DFT (PBEsol) run on PdN2O6, point defect Va_O^0 (site 1 of 3) in a sheet, 36-atom supercell, elemental reference states finished: formation energy = 0.9 eV
hybrid DFT (HSE06) run on SrCa5Zn4 (P4/mmm), (110) facet, 10.4 Å thick layer finished: work function = 3.0 eV
PET-OMat-S (machine-learned potential) run on CsRbSe6 (P1) finished: transverse speed of sound in a polycrystal = 1.018 km/s, elastic Debye temperature = 101.1 K
AM05 run on Mg4RhCu3 (P4/mmm), point defect H_i^0, supercell of 32 atoms finished: density of states within about 0.4 eV of the Fermi level = 0.378 states/eV per atom